First-principles data

When an O atom (neighbours Ga at 1.82 Å (which has 4 O), Ga at 1.91 Å (4 O), Ga at 2.06 Å (6 O); 2.67 Å from the defect) at an O vacancy (charge 0; the missing O was bonded to 3 Ga; nearest metals Ga at 1.6 Å, Ga at 1.6 Å, Ga at 2.3 Å, Ga at 3.3 Å and Ga at 3.7 Å) in amorphous Ga-Zn-O with Ga:Zn = 5:1 is calculated with HSE06 on r2SCAN geometries (remark: such values missed their lab check; a learned potential made the glass), the C_Q(¹⁷O) is 5.57 MHz and the quadrupolar asymmetry is 0.37.

We ran HSE06 on r2SCAN geometries on an O atom (bonded to 3 In at 2.09 to 2.21 Å) in amorphous In-Ga-O with In:Ga = 3:1 (pristine structure from quench run 3) (remark: such values missed their lab check; a learned potential made the glass) and found that its C_Q(¹⁷O) is 5.11 MHz.

We ran r2SCAN with semicore states on an O atom (bonded to 3 In and 1 Zn at 2.02 to 2.30 Å) in amorphous InGaZnO4 (defect-free, quenched sample 3) (remark: such values missed their lab check; a learned potential made the glass) and found that its C_Q(¹⁷O) is 2.25 MHz.

When an O atom (bonded to 3 Ga; 2.82 Å from the defect) at an O vacancy (charge 0; the missing O was bonded to 4 Ga; nearest metals Ga at 1.4 Å, Ga at 2.0 Å, Ga at 2.1 Å, Ga at 2.2 Å and Ga at 3.4 Å) in amorphous Ga₂O₃ is calculated with HSE06 on r2SCAN geometries (remark: such values missed their lab check; a learned potential made the glass; the sign means little, as η is near 1), the C_Q(¹⁷O) is 4.46 MHz.

We ran HSE06 on r2SCAN geometries on an O atom (bonded to 2 In and 1 Ga at 1.85 to 2.10 Å) in amorphous In-Ga oxide (In:Ga = 2:1) (defect-free, quenched sample 1) (remark: such values missed their lab check; a learned potential made the glass) and found that its C_Q(¹⁷O) is 5.68 MHz.

When an O atom (bonded to 2 In and 1 Ga; to 3 In and 1 Ga without the defect; 2.54 Å from the defect) at interstitial H (charge +1; as a hydroxyl; nearest metals Zn at 2.5 Å, In at 2.7 Å, Zn at 2.7 Å, In at 2.8 Å and Zn at 2.8 Å) in amorphous multicomponent oxide with In, Ga and Zn cations in a mole ratio of 3:1:1 is calculated with r2SCAN (remark: such values missed their lab check; a learned potential made the glass), the C_Q(¹⁷O) is 4.17 MHz and the quadrupolar asymmetry is 0.62.

We ran r2SCAN on an O atom (bonded to 2 In and 2 Zn; 1.88 Å from the defect) at an O vacancy (charge +2; the missing O was bonded to 3 In and 1 Zn; nearest metals Zn at 1.9 Å, In at 2.1 Å, In at 2.4 Å, In at 2.9 Å and In at 3.3 Å) in amorphous In-Zn-O with In:Zn = 2:1 (remark: such values missed their lab check; a learned potential made the glass; includes a lasting rearrangement of the glass) and found that its C_Q(¹⁷O) is 3.54 MHz and its quadrupolar asymmetry is 0.55.

When an O atom (bonded to 1 In and 3 Zn; 2.80 Å from the defect) at interstitial H (charge -1; as H on metal; nearest metals Zn at 1.8 Å, In at 1.9 Å, Zn at 2.9 Å, Ga at 3.0 Å and Zn at 3.2 Å) in amorphous multicomponent oxide with In, Ga and Zn cations in a mole ratio of 1:1:2 is calculated with r2SCAN (remark: such values missed their lab check; a learned potential made the glass; usually not the lowest form at this charge; the sign means little, as η is near 1), the C_Q(¹⁷O) is -3.82 MHz and the quadrupolar asymmetry is 0.94.

We ran r2SCAN with semicore states on an O atom (bonded to 2 Ga and 1 Zn at 1.81 to 2.05 Å) in amorphous Ga-Zn-O with Ga:Zn = 2:1 (pristine structure from quench run 2) (remark: such values missed their lab check; a learned potential made the glass) and found that its C_Q(¹⁷O) is -5.09 MHz.

We ran LAK on r2SCAN geometries on an O atom (bonded to 1 In and 2 Ga; 3.92 Å from the defect) at interstitial H (charge -1; as a hydroxyl; nearest metals Ga at 2.3 Å, In at 2.5 Å, In at 2.8 Å, In at 3.1 Å and In at 3.4 Å) in amorphous In-Ga-O with In:Ga = 1:1 (remark: such values missed their lab check; a learned potential made the glass; metals trap two of the electrons, and in HSE06 such forms are almost never as stable as charge +1; includes a lasting rearrangement of the glass) and found that its C_Q(¹⁷O) is 5.92 MHz.

When an O atom (bonded to 4 Zn; 2.75 Å from the defect) at interstitial H (charge -1; as H on metal; nearest metals Zn at 1.7 Å, Zn at 2.0 Å, Zn at 2.2 Å, Zn at 3.0 Å and Ga at 3.2 Å) in amorphous Ga-Zn-O with Ga:Zn = 1:5 is calculated with LAK on r2SCAN geometries (remark: such values missed their lab check; a learned potential made the glass; usually not the lowest form at this charge), the C_Q(¹⁷O) is 1.83 MHz.

When an O atom (bonded to 3 In and 1 Ga at 1.94 to 2.28 Å) in amorphous multicomponent oxide with In, Ga and Zn cations in a mole ratio of 3:1:2 (pristine structure from quench run 4) is calculated with LAK on r2SCAN geometries (remark: such values missed their lab check; a learned potential made the glass), the C_Q(¹⁷O) is -2.77 MHz.

When an O atom (bonded to 1 In and 3 Zn at 1.96 to 2.18 Å) in amorphous multicomponent oxide with In, Ga and Zn cations in a mole ratio of 2:1:3 (pristine structure from quench run 2) is calculated with HSE06 on r2SCAN geometries (remark: such values missed their lab check; a learned potential made the glass), the C_Q(¹⁷O) is -3.21 MHz.

We ran LAK on r2SCAN geometries on an O atom (bonded to 2 Ga and 1 Zn; 3.51 Å from the defect) at interstitial H (charge -1; as a hydroxyl; nearest metals Ga at 2.4 Å, In at 2.7 Å, In at 2.8 Å, Ga at 3.1 Å and Zn at 3.4 Å) in amorphous In-Ga-Zn oxide (In:Ga:Zn = 1:3:2) (remark: such values missed their lab check; a learned potential made the glass; metals trap two of the electrons, and in HSE06 such forms are almost never as stable as charge +1) and found that its C_Q(¹⁷O) is 5.49 MHz.

We ran LAK on r2SCAN geometries on an O atom (neighbours Ga at 1.85 Å (which has 4 O), In at 2.04 Å (5 O), In at 2.22 Å (5 O); 2.87 Å from the defect) at an O vacancy (charge +2; the missing O was bonded to 3 In; nearest metals In at 2.3 Å, In at 2.5 Å, In at 3.0 Å, In at 3.2 Å and In at 3.5 Å) in amorphous multicomponent oxide with In, Ga and Zn cations in a mole ratio of 10:1:1 (remark: such values missed their lab check; a learned potential made the glass) and found that its C_Q(¹⁷O) is 5.32 MHz and its quadrupolar asymmetry is 0.36.

We ran HSE06 on r2SCAN geometries on an O atom (bonded to 1 In and 3 Zn; 3.23 Å from the defect) at interstitial H (charge -1; as a hydroxyl; nearest metals Zn at 2.3 Å, Zn at 2.6 Å, Zn at 2.6 Å, Zn at 2.6 Å and Zn at 2.7 Å) in amorphous In-Zn-O with In:Zn = 1:2 (remark: such values missed their lab check; a learned potential made the glass; it may ionize in a larger cell; metals trap two of the electrons, and in HSE06 such forms are almost never as stable as charge +1) and found that its C_Q(¹⁷O) is -2.94 MHz.

We ran HSE06 on r2SCAN geometries on an O atom (bonded to 2 Ga; to 2 Ga and 1 Zn without the defect; 3.57 Å from the defect) at interstitial H (charge -1; as a hydroxyl; nearest metals Ga at 2.3 Å, Zn at 2.5 Å, Zn at 2.8 Å, Zn at 2.9 Å and Zn at 3.0 Å) in amorphous Ga-Zn-O with Ga:Zn = 1:1 (remark: such values missed their lab check; a learned potential made the glass; metals trap two of the electrons, and in HSE06 such forms are almost never as stable as charge +1; includes a lasting rearrangement of the glass) and found that its C_Q(¹⁷O) is 4.60 MHz.

We ran r2SCAN on an O atom (bonded to 2 In and 1 Ga; 2.76 Å from the defect) at an O vacancy holding one H (charge +1; as H on metal; the missing O was bonded to 1 Ga and 2 Zn; nearest metals Ga at 1.9 Å, Zn at 2.0 Å, Zn at 2.3 Å, In at 3.0 Å and Ga at 3.4 Å) in amorphous In-Ga-Zn oxide (In:Ga:Zn = 5:1:3) (remark: such values missed their lab check; a learned potential made the glass) and found that its C_Q(¹⁷O) is 4.84 MHz and its quadrupolar asymmetry is 0.51.

When an O atom (bonded to 2 Ga and 1 Zn; to 2 Ga and 2 Zn without the defect; 3.35 Å from the defect) at an O vacancy (charge +2; the missing O was bonded to 1 Ga and 2 Zn; nearest metals Ga at 1.8 Å, Zn at 2.6 Å, Zn at 3.0 Å, Zn at 3.3 Å and Zn at 3.5 Å) in amorphous multicomponent oxide with In, Ga and Zn cations in a mole ratio of 1:3:6 is calculated with r2SCAN (remark: such values missed their lab check; a learned potential made the glass; includes a lasting rearrangement of the glass), the C_Q(¹⁷O) is 5.10 MHz and the quadrupolar asymmetry is 0.70.

When an O atom (bonded to 3 In; 1.74 Å from the defect) at interstitial H (charge +1; as a hydroxyl; nearest metals In at 2.6 Å, In at 2.7 Å, In at 2.7 Å, In at 2.8 Å and In at 3.0 Å) in amorphous In-Zn oxide (In:Zn = 5:1) is calculated with LAK on r2SCAN geometries (remark: such values missed their lab check; a learned potential made the glass; the sign means little, as η is near 1), the C_Q(¹⁷O) is -3.51 MHz.

We ran r2SCAN on an O atom (bonded to 1 In and 2 Ga; 3.41 Å from the defect) at an O vacancy holding two H (charge +2; as one H on metal and a hydroxyl; the missing O was bonded to 3 Ga; nearest metals Ga at 2.0 Å, Ga at 2.2 Å, Ga at 2.6 Å, Ga at 3.2 Å and Ga at 3.4 Å) in amorphous In-Ga-O with In:Ga = 1:5 (remark: such values missed their lab check; a learned potential made the glass) and found that its C_Q(¹⁷O) is 5.92 MHz and its quadrupolar asymmetry is 0.71.

We ran LAK on r2SCAN geometries on an O atom (bonded to 4 In; 3.00 Å from the defect) at interstitial H (charge -1; as H on metal; nearest metals In at 1.7 Å, In at 2.0 Å, In at 3.0 Å, In at 3.1 Å and In at 3.1 Å) in amorphous In₂O₃ (remark: such values missed their lab check; a learned potential made the glass; usually not the lowest form at this charge; includes a lasting rearrangement of the glass) and found that its C_Q(¹⁷O) is -3.82 MHz.

When an O atom (bonded to 2 In and 2 Zn; 2.47 Å from the defect) (the lower in coupling of 2 such) at interstitial H (charge -1; as H on metal; nearest metals Zn at 1.7 Å, Zn at 1.8 Å, In at 2.8 Å, Zn at 2.9 Å and Zn at 3.1 Å) in amorphous In-Zn-O with In:Zn = 1:1 is calculated with HSE06 on r2SCAN geometries (remark: such values missed their lab check; a learned potential made the glass; usually not the lowest form at this charge), the C_Q(¹⁷O) is 1.64 MHz.

We ran HSE06 on r2SCAN geometries on an O atom (bonded to 1 In and 2 Ga at 1.84 to 2.18 Å) (the lower in coupling of 2 such) in amorphous multicomponent oxide with In, Ga and Zn cations in a mole ratio of 2:3:1 (pristine structure from quench run 2) (remark: such values missed their lab check; a learned potential made the glass) and found that its C_Q(¹⁷O) is 5.28 MHz.